According to r2SCAN+rVV10, orthorhombic LiBi3O4Br2 (space group Amm2) has a density of 7.59 g/cm³, an energy above competing phases of -48 meV/atom and a cohesive energy of 3.82 eV/atom. According to PBE0, triclinic Be3H4F2 (space group P1) has a theoretical band gap of 7.68 eV. According to PBE, orthorhombic PdGeF8 (space group Imm2) has a density of 4.30 g/cm³, an energy above competing phases of 64 meV/atom and a cohesive energy of 3.37 eV/atom. According to PBE, cubic Sm2RhAu (space group Fm-3m) (remark: 4f moments left out) has a magnetic moment of 0.00 μB per atom.